Calculations on a Si dangling bond (backed by two O and one Si) with P in place of the Si near the interface of SiO2 on Si(001) (model 2) (0.9 angstroms inside the SiO2 (amorphous) from interface 1) with hybrid DFT (HSE06) (remark: one site in one model; the defect moves or rebonds away from this site; not checked against measurements) yield a passivation reaction energy (negative if exothermic) exchanging atoms with black P and Si (Fermi level at mid-gap of Si) of 1.93 eV.